Computed values

At the DD-RSH-CAM level, nitrogen at an interstitial site in molybdenite (MoS$_2$) [P6$_3$/mmc] (remark: a lower state may be missing; this method missed its lab check) shows a trap level E$_t$ − E$_v$ (1−/0) of 0.68 eV and a trap depth E$_c$ − E$_t$ (1−/0) of 0.79 eV.
At the LAK + Landauer transport level, fcc Rh [111]-tilt asymmetric GB (0 1 $\bar{1}$)/(1 5 $\bar{6}$) (8.9°) (remark: the same calculation in r2SCAN missed its lab check; a lower structure may exist) shows an AR of 0.169 fΩ m², a 1 − T̄ for electrons incident from the (0 1 $\bar{1}$) grain (T̄ = mean transmission probability) of 27.9 %, a 1 − T̄ for electrons incident from the (1 5 $\bar{6}$) grain (T̄ = mean transmission probability) of 28.7 % and a Landauer–Büttiker conductance per unit area of 1.679 ×10¹⁵ S/m².
According to DFT-PBEsol, polar orthorhombic (Pca21) ZrO2 with Ce on 6.25% of the cation sites, with the dopants filling adjacent cation planes in turn, normal to the polar phase's c axis (stress-free, Zr30Ce2O64 cell, lowest unconstrained path found for polarization reversal in 32 formula units) (remark: not checked against measurements; its saddle is one of uniform reversal) has a transition-state energy for polarization switching, relative to the initial polar state of 26.2 meV per formula unit.
At the r2SCAN+rVV10 level, the reaction Si-CH3 + HCl → Si-Cl + CH4 of one molecule with one Si-CH3 bond in hydrogenated amorphous silicon carbonitride (SiCN:H) with 39% H (modelled as Si36N22C28H54) (at one 1.87 Å bond picked for a low transition state, with the attacked Si bonded to 1 N and 3 C, and the leaving C to 3 H and 1 Si at angles of 111°, 111° and 112° to the bond, in the product) (remark: the glass is a bond-switching model) shows a net Bader charge of the silicon atom under attack of 2.89 e and an AIM charge on the chlorine atom from the reactant molecule of -0.78 e.
According to transition-state theory on HSE06-D3(BJ)//r2SCAN+rVV10, the reaction O-[C5H13O2Si]* + Mo(NtBu)2(NMe2)2 → O-Mo(NtBu)2(NMe2)* + [C5H13O2Si]NMe2 (Mo(NtBu)2(NMe2)2 = bis(tert-butylimido)bis(dimethylamido)molybdenum) at a full inhibitor layer of trimethoxy(propyl)silane (bound by Si(nPr)(OMe)3 + H* → SiC5H13O2* + CH4O; 2.8 per nm²) on amorphous SiO2 with 4.1 OH per nm² (1.45 nm² cell, gas at 10 Pa) (remark: not checked against measurements; from a constrained structure, not a true saddle; one patch of a glass that a learned potential made; the final products' energy is unknown; the slab has a lower form; with estimated vibrations) has a log₁₀ of the net reaction rate per surface site (s⁻¹) at 150 °C, side reactions ignored of -60.5, a log₁₀ of the net reaction rate per surface site (s⁻¹) at 250 °C, side reactions ignored of -50.5 and a log₁₀ of the net reaction rate per surface site (s⁻¹) at 350 °C, side reactions ignored of -43.7.
At the PBEsol + Boltzmann transport with a constant mean free path level, YNiAl3 [Pnma] (r2SCAN structure, axes b < a < c) (remark: not checked against measurements) shows a transverse orbital magnetoresistance ratio averaged over three axes for field times mean free path of 100 T nm of 2.1 %, a transverse orbital magnetoresistance ratio averaged over three axes for field times mean free path of 1000 T nm of 45 %, an orbital Δρ/ρ (B ∥ I, three-axis average, Bℓ = 100 T nm) of 0.73 % and an orbital Δρ/ρ (B ∥ I, three-axis average, Bℓ = 1000 T nm) of 13 %.
At the DFT-r2SCAN level, a Ga atom (with a share of the trapped electrons; neighbours O at 1.90, 1.94 and 1.97 Å; nearest metal In at 2.71 Å; 1.58 Å from the defect) at an O vacancy holding one H (charge -1; as H on metal; the missing O was bonded to 1 In and 2 Ga; nearest metals Ga at 1.6 Å, In at 1.6 Å, Ga at 2.2 Å, In at 3.1 Å and Ga at 3.6 Å) in a-InGaZnO$_4$ (cooling rate 3 K/ps) (remark: such values missed their lab check; a learned potential made the glass; metals trap two of the electrons, and in HSE06 such forms are almost never as stable as charge +1) shows a C_Q (e²qQ/h) of ⁷¹Ga of -22.0 MHz and a quadrupolar asymmetry parameter η$_Q$ of 0.06.
According to rev-vdW-DF2//r2SCAN+rVV10, the reaction O-H* + RuCpEt(CO)2 → O-Ru(C5H5)(CO)2* + C2H6 (RuCpEt(CO)2 = dicarbonyl(cyclopentadienyl)(ethyl)ruthenium) on amorphous Al2O3 with 7.2 OH per nm² (1.11 nm² cell) (remark: r2SCAN+rVV10 missed its lab check on barriers; one patch of a glass that a learned potential made; the saddle may be that of another motion; the slab has a lower form) has a ΔE$_{TS}$ (vs. separated reactants) of 0.87 eV.
According to RPBE//r2SCAN+rVV10, the etch step (*Si)2(*SiH)Si(OH) + H2O(g) + H2O(g) → (*Si)(*SiH)Si(OH)2 + *SiH + H2O(g) (H2O breaking the Si-Si back bond, with a second H2O as the proton's relay) on Si(100)-(2×1), with one OH and one H on each dimer, and every OH on the same side of the row (1.18 nm² cell) (remark: r2SCAN+rVV10 missed its lab check on barriers; a higher saddle may lie on the way) has a barrier height measured from the adsorbed state of 2.02 eV, an apparent activation barrier relative to the separated reactants of 1.48 eV and a backward barrier from the adsorbed product state of 1.30 eV.
At the DFT-HSE06 level, an added Ti atom (bonded to 6 O at 2.14 to 2.67 Å and 1 Si at 2.61 Å; at the interface) at Ti on Hf's site (charge -4; spin moment 2 μB; at the interface) in a stack of a-HfO$_2$/a-SiO$_2$ stack (remark: one small model of the interface; includes a wider rearrangement of the stack; atoms move off their sites) shows a net charge on Ti from ground-state IAO population analysis of 0.99 e.
According to r2SCAN+rVV10, the reaction Si-O + H2 → Si-H + H-O of one molecule with one Si-O bond in amorphous organosilicate dielectric (SiCOH) with a CH$_2$ bridge fraction of 0.25 (model composition Si$_{32}$C$_{16}$O$_{48}$H$_{32}$) (initial state with the molecule next to one representative site: d(Si–O) = 1.63 Å, ∠Si–O–Si = 144°, attacked Si neighbors 4 O, leaving O neighbors 2 Si) (remark: the glass is a bond-switching model) has a distance of the departing oxygen atom from the attacked silicon atom of 1.62 Å, a r(Si_attacked–H_mol) for the molecule's attacking atom of 3.99 Å, a distance of the transferred hydrogen from the incoming molecule's attacking hydrogen of 0.75 Å and a distance between the leaving O and the transferred H of 2.97 Å.
At the ωB97M-V//ωB97X-D3(BJ) level, the gas-phase dissociation SiMe2(OH) → SiMe2 + OH (remark: not checked against measurements) shows a bond dissociation energy at 0 K of 4.18 eV.
At the DFT-PBEsol level, perovskite SrSnO3 ((001) film at +2% biaxial strain, space group Pnma, pseudocubic axes a ≤ b, single domain at 0 K and fixed strain) (remark: not checked against measurements) shows a ΔD/(ε$_0$ ΔE) normal to the film between E = ±1 MV/cm of 17.0, a P$_{ind}$ normal to the film (E = 1 MV/cm) of 1.42 μC/cm² and a stored energy density U (E = 1 MV/cm, out of plane) of 0.70 J/cm³.
According to transition-state theory on RPBE with r2SCAN+rVV10's prefactor, a single rhodium adatom at an A-type step, with its square microfacet, on Cu(111) (remark: the same calculation in r2SCAN+rVV10 missed its lab check on barriers; the adatom is metastable, as it's lower once it enters or rearranges the surface; only a scale, as the barrier is under 3 kT) has a per-path rate constant for adatom hopping on the terrace at 100 °C of 1.3e+11 s⁻¹, a per-path rate constant for adatom hopping on the terrace at 250 °C of 2.8e+11 s⁻¹ and a per-path rate constant for adatom hopping on the terrace at 400 °C of 4.5e+11 s⁻¹.
At the DFT-HSE06 level, polar orthorhombic (Pca21) HfO$_2$ with Sc on 6.25% of the cation sites and W on 3.12% of the cation sites (zero external stress, random alloy modelled by one Hf$_{29}$Sc$_2$WO$_{64}$ SQS) shows a direction-averaged clamped-strain static permittivity of 21.7, an ε$_{aa}$(0) at fixed strain, a being the long axis of 18.8, an ε$_b$ at fixed strain (static) of 23.6 and a static dielectric tensor component ε$_{33}$ at fixed strain, with 3 along the polar axis c of 22.7.
According to HSE06-D3(BJ)//r2SCAN+rVV10, the reaction Co* + 2 Cl* + TMEDA(g) → CoCl2(TMEDA)(g) (TMEDA = tetramethylethylenediamine) at the added Co atom (originally bonded to 4 Cl) on CoCl2(10-14) with one added CoCl2 unit (1.49 nm² cell) (remark: not checked against measurements) has an overall reaction energy, normalized per atom removed of -0.87 eV.